crystal  system  theory  remark  initial-state O 1s binding-energy shift (relative to its element's mean in the defect-free film) [eV]  initial-state O 1s binding-energy shift (relative to the same atom without the defect) [eV]
amorphous InGaZnO4 (a-InGaZnO4)  O atom (bonded to 2 In and 1 Ga; 3.35 Å from the defect) at an O vacancy (charge 0; the missing O was bonded to 3 In and 1 Ga; nearest metals In at 1.9 Å, In at 2.0 Å, In at 2.5 Å, Ga at 2.5 Å and Ga at 2.9 Å)  DFT (r2SCAN)  not checked against measurements; a learned potential made the glass; with the core hole its sign may differ  -0.26  -0.14